Computed values

We ran r2SCAN meta-GGA on Mo$_2$W(010) in Fmmm and found that its electron work function is 4.66 eV.
We ran r2SCAN meta-GGA on the (001) surface of perovskite CaRhO3 in Pnma and found that its electron work function is 5.03 eV.
When the (100) surface of Sc5Ge2Se2 in Cmce is calculated with r2SCAN meta-GGA, the electron work function is 3.51 eV.
We ran r2SCAN meta-GGA on the (11-22) surface of Sr4Zn3Si5 in P63/mmc and found that its electron work function is 3.25 eV.
When the (21-31) surface of LuCo3Be2 in P6/mmm is calculated with r2SCAN meta-GGA, the electron work function is 4.01 eV.
When Al$_3$Sc$_5$(10-1) in C2/m is calculated with r2SCAN meta-GGA, the electron work function is 3.55 eV.
We ran r2SCAN meta-GGA on RhLa$_2$(001) in Pnma and found that its electron work function is 2.26 eV.
When A15 HgTi$_3$(211) is calculated with r2SCAN meta-GGA, the electron work function is 3.75 eV.
When ZnSc$_6$Te$_2$(10-10) in P-62m is calculated with r2SCAN meta-GGA, the electron work function is 3.46 eV.
When corundum-type dititanium trioxide(0001) is calculated with r2SCAN meta-GGA, the electron work function is 3.37 eV. Measurements on Ti2O3 (R-3c) find a work function of 3.9 eV (single crystal, (10-12) face, UHV cleaved).
When Sc$_4$GeTe$_3$(31-1) in C2/m is calculated with r2SCAN meta-GGA, the electron work function is 3.51 eV.
We ran r2SCAN+rVV10 on Ag$_2$PdS(310) in Cmcm and found that its electron work function is 4.53 eV.